First-principles data

When Ba2SrZr2PbO9 in #164 is calculated with HSE06, the CBM effective mass is 0.67 m_e.
We ran PBEsol on K2PdCd2Cl8 in #12 (remark: doubtful) and found that its hole conductivity effective mass (directional harmonic mean) is 2.547 m_e.
We ran r2SCAN on SrYKSe3 in #63 (keeping the SrYAgSe3 lattice) and found that its theoretical energy band gap is 1.37 eV.
We ran MACE-MPA-0 (machine-learned potential) on Mo2CrPdN in #123 (remark: without LO-TO splitting) and found that its ω_max(Γ) is 513 cm⁻¹.